DFT results

r²SCAN predicts that Sr₂Sc₂O₅ (C2/m) (pressurized to 2.5 GPa) has a static dielectric constant of 15.5.
r²SCAN predicts that MgIn₂SnO₆ (R3) (uniaxial strain ∥ [11̄00]: +1%) has a static dielectric constant of 11.3.
r²SCAN predicts that K₂LiScI₂Br₄ (I4/m) (under biaxial strain of +1.5% in the (110) plane, other dimensions fixed) has a static dielectric constant of 15.8.
r²SCAN gives KCu2BiCl6 (R-3) a static dielectric constant of 9.0.
r²SCAN predicts that MgSc₂Se₂Te₂ (P1) (constrained to the MgGa₂Se₂Te₂ lattice) has a static dielectric constant of 8.9.
r²SCAN predicts that CdS (R3m) has a static dielectric constant of 9.0. Experiment gives CdS (wurtzite, P63mc) a static permittivity of 8.7 (298 K, clamped).
PBEsol predicts that 8H-SiC has a static dielectric constant of 10.6. Experimentally, SiC (4H, P63mc) has a static permittivity of 10 (300 K).
PBEsol gives Rb₂SeI₄ (I4/mmm) a static dielectric constant of 7.8.
PBEsol gives Cd₄SSe₂Te (I4̄2m) (remark: doubtful) a static dielectric constant of 11.5.
r²SCAN predicts that NaCd₂AlS₄ (I4̄2m) (constrained to the AgCd₂AlS₄ lattice) has a static dielectric constant of 7.3.
r²SCAN predicts that SrAl2TeSe3 (Aem2) has a static dielectric constant of 9.6.
PBEsol predicts that In₇AlP₈ (F4̄3m) (remark: doubtful) has a static dielectric constant of 13.6.
r2SCAN+D3(BJ)-ATM gives CsSbCl6 (R-3) (+2.4% biaxial strain in the (0001) plane) a static dielectric constant of 5.6.
r²SCAN gives MgV₂O₆ (C2/m) (remark: doubtful: a label or description may not fit the structure that was computed) a static dielectric constant of 11.2.
r²SCAN predicts that Ca₄PbTe₅ (I4/mmm) has a static dielectric constant of 25.9.
r²SCAN predicts that Sc₂OSeF₂ (R3̄m) (constrained to the Lu₂OSeF₂ lattice) has a static dielectric constant of 61.2.
PBEsol predicts that CsKS (P4₂/mmc) has a static dielectric constant of 8.4.
PBEsol predicts that CdMgZnTe₃ (Cc) has a static dielectric constant of 10.2.
PBEsol predicts that SnGe₂SiSe₈ (P4̄) has a static dielectric constant of 11.7.
r²SCAN predicts that AgCuAl₂Te₄ (I4̄) has a static dielectric constant of 9.9.
r²SCAN gives MgSnP₂O₈ (C2/m) (under biaxial strain of -1.5% in the (100) plane, other dimensions fixed) a static dielectric constant of 7.4.
PBEsol gives Mg₂HgZnS₄ (I4̄2m) a static dielectric constant of 9.5.
r²SCAN gives Y2InSbO7 (Ama2) a static dielectric constant of 17.3.
r²SCAN predicts that Na₃AgAu₂C₆ (C2/m) has a static dielectric constant of 6.8.